First-principles data

With LDA, we obtain for SnCdK$_{2}$S$_{4}$ (I-42m) (ε$_{biax}$ = +1.5% in the (110) plane) an energy relative to the unstrained cell of 2.326 meV/atom and a mean in-plane stress, positive in tension of 1.030 GPa.
Calculations on La2PSe (P4/mmm) (on the lattice of La2AsSe) with r²SCAN yield a density of states within about 0.2 eV of the Fermi level of 0.395 states/eV per atom, a mean Fermi velocity of 6.607 10⁵ m/s, a Drude plasma energy (mean over directions) of 4.068 eV, a Drude plasma energy (in the basal plane) of 4.060 eV, a Drude plasma energy (along c) of 4.083 eV and a resistivity times mean free path, ρλ (mean over directions) of 20.86 10⁻¹⁶ Ω m².
With LDA, we obtain for SnCs$_{2}$BrCl$_{3}$I$_{2}$ (Fmm2) a hole mass (harmonic mean over directions) of 0.760 m_e and an energy of mixing from Cs2SnBr4I2 and Cs2SnCl4I2 in the I4/mmm structure of 3.780 meV/atom.
With PET-OMat-S (machine-learned potential), we obtain for MgLaZn (P-62m) an elastic constant C44 of 23.87 GPa, a Poisson's ratio (Hill average) of 0.338, a longitudinal speed of sound in a polycrystal of 3.504 km/s, a transverse speed of sound in a polycrystal of 1.732 km/s and an elastic Debye temperature of 196.3 K.